Computed values

## TiNbNi2Cd2 [P-3m1]
v2-sregTM results
density of states within about 0.2 eV of the Fermi level: 0.547 states/eV per atom

## Ce2AgAuSi2 [P3m1]
PBEsol+SOC results
remark: doubtful: the average over energy may be far from the value at the Fermi level itself, and can even change the other way
density of states within about 0.2 eV of the Fermi level: 2.941 states/eV per atom